## Rb2FeIr3As4 in C222
r²SCAN results
remark: doubtful
ΔH$_{mix}$ relative to RbIr$_{2}$As$_{2}$ (I4/mmm) and RbFe$_{2}$As$_{2}$ (I4/mmm): -3.780 meV per atom